Formula	Symmetry	System	Functional	Remark	Result
hexagonal La2O3	P-3m1, no. 164	vanadium-on-La substitution, most favourable atomic arrangement for each defect charge	r2SCAN	not checked against measurements	relaxation volume (charge 0) -4.3 Å³
monoclinic ZrO2	P2_1/c, no. 14	defect pair of interstitial H and a C-on-O substitution (H_i–C_O), most favourable atomic arrangement for each defect charge	HSE06	not checked against measurements	relaxation volume (charge +3, Fermi level at the valence band top) 9.5 Å³; relaxation volume (charge +3, Fermi level at the conduction band bottom) 7.7 Å³; slope of the formation energy with tensile biaxial strain in the (001) plane (charge +3, Fermi level at the valence band top) 34 meV/%; slope of the formation energy with tensile strain under uniaxial stress along [100] (charge +3, Fermi level at the valence band top) -50 meV/%
4H-SiC	P63mc	interstitial B, in its lowest form at each charge	HSE06	not checked against measurements	relaxation volume (charge +2, Fermi level at the valence band top) 2.6 Å³; relaxation volume (charge +2, Fermi level at the conduction band bottom) 3.4 Å³; slope of the formation energy with tensile biaxial strain in the (001) plane (charge +2, Fermi level at the valence band top) -52 meV/%; slope of the formation energy with tensile strain under uniaxial stress along [100] (charge +2, Fermi level at the valence band top) -21 meV/%
zinc-blende GaAs	F-43m	interstitial H, in the lowest form on its migration path	r2SCAN	this method missed its lab check	relaxation volume (charge -1, Fermi level at the valence band top) 3.0 Å³; relaxation volume (charge -1, Fermi level at the conduction band bottom) -14.7 Å³
bixbyite In2O3	Ia-3	interstitial Na, in the lowest form on its migration path	PBEsol	a rival form or path lies close; not checked against measurements	relaxation volume (charge +1, Fermi level at the valence band top) 8.5 Å³; relaxation volume (charge +1, Fermi level at the conduction band bottom) 13.8 Å³
NiSi	Pnma	off-center Cl on Ni's site	r2SCAN	a host atom left its site as it relaxed	relaxation volume (192-site supercell) 17.2 Å³; distance from the defect atom to the nearest Ni atom 2.16 Å; displacement of the Cl defect atom from the center of its site 0.73 Å; Bader charge of the Cl defect atom -0.88 e
wurtzite AlN	-	W-on-Al substitution (WAl), most favourable atomic arrangement for each defect charge	r2SCAN	not checked against measurements	relaxation volume (charge +2, Fermi level at the valence band top) 5.9 Å³; relaxation volume (charge +2, Fermi level at the conduction band bottom) 19.4 Å³; slope of the formation energy with tensile biaxial strain in the (001) plane (charge +2, Fermi level at the valence band top) 19 meV/%; slope of the formation energy with tensile strain under uniaxial stress along [100] (charge +2, Fermi level at the valence band top, minimum over orientations) -9 meV/%; slope of the formation energy with tensile strain under uniaxial stress along [100] (charge +2, Fermi level at the valence band top, maximum over orientations) 14 meV/%
β-Ga2O3	C2/m	In on Ga's site, in its lowest form at each charge	HSE06	not checked against measurements	relaxation volume (charge 0) 8.5 Å³; slope of the formation energy with tensile biaxial strain in the (001) plane (charge 0) -148 meV/%; slope of the formation energy with tensile strain under uniaxial stress along [100] (charge 0) -32 meV/%